First-principles data

At the strained cells' levels (r2SCAN, without spin-orbit coupling) level, cadmoselite (cadmium selenide) shows an electrons' deformation potential of 4.1 eV.
At the TASK level, Li3BaP2 (space group C2/m) shows a theoretical excess of the least direct gap over the band gap in TASK of 0.28 eV.
At the Boltzmann equation in r2SCAN level, Ba6In2O (space group P21/c) shows a share of the lattice thermal conductivity that is tunnelling between modes at 300 K by the Boltzmann equation in r2SCAN of 44.12 % and a mean width of the phonons, as a share of their frequency, at 300 K by the Boltzmann equation in r2SCAN of 7.95 %.
According to rev-vdW-DF2, 4Hb-TaS2 (space group P63/mmc) has a density of 7.15 g/cm³, an energy above competing phases of -6 meV/atom and a states at Fermi level of 0.53 per eV per atom. Measurements on TaS2 (trigonal) find a density of 7.1 g/cm³ (powder, pyknometric).
According to r2SCAN+rVV10, a Zn2CdMg2Se5(010) slab (space group Imm2) has an ionization potential of 6.40 eV.
At the r²SCAN level, Ca4Mg3H14 (space group P-62m) shows a theoretical Kane energy of the transition across the least direct gap of 0.12 eV.
At the r²SCAN level, Zn2PtTi (space group F-43m) shows a bulk modulus of 162 GPa.
According to r²SCAN, SnPdF6 (space group R-3) has a bulk modulus of 26 GPa.
At the r²SCAN level, Ir4Ru (space group I4/m) shows a bulk modulus of 372 GPa.
According to r²SCAN, Fe2HoSi2 (space group I4/mmm) has a resistivity times mean free path of 20.9 10⁻¹⁶ Ω m², a resistivity times mean free path, along the best axis of 15.5 10⁻¹⁶ Ω m², a resistivity times mean free path, along the worst axis of 25.4 10⁻¹⁶ Ω m² and a spin polarisation of the current, negative for the minority spin of 85 %.
At the r2SCAN+rVV10 level, RbCu2TaSe4 (space group Ama2) shows a shear modulus of 12 GPa and a Young's modulus of 32 GPa.
According to r2SCAN+U, VTiO4 (space group P2/c) has a largest atomic moment of 0.79 μB, a magnetisation of 0.19 T and a lead of parallel spins over the best other order of 2.4 meV per magnetic atom.
At the HSE06 level, TbCsTe4 (space group P4/nbm) shows a lattice thermal conductivity along a at 300 K by the Boltzmann equation in HSE06 of 1.22 W/(m K), a lattice thermal conductivity along b at 300 K by the Boltzmann equation in HSE06 of 1.22 W/(m K), a lattice thermal conductivity along c at 300 K by the Boltzmann equation in HSE06 of 0.42 W/(m K), a free path beyond which half of the heat is carried at 300 K by the Boltzmann equation in HSE06 of 17.8 nm, a mean lattice thermal conductivity with one isotope of each element at 300 K by the Boltzmann equation in HSE06 of 0.96 W/(m K) and a share of the heat-carrying phonons' scattering that is by four-phonon collisions at 300 K by the Boltzmann equation in HSE06 of 7.6 %.
According to r2SCAN+rVV10, Pb2BeMgAs4 (space group I-4) has a volume of 25.8 Å³ per atom.
At the r²SCAN level, a Ta5Ge3(114) slab (space group I4/mcm) shows a surface energy of 2.25 J/m².
At the r²SCAN level, Rh2LaSi2 (space group I4/mmm) shows an energy of formation of -1.13 eV per atom.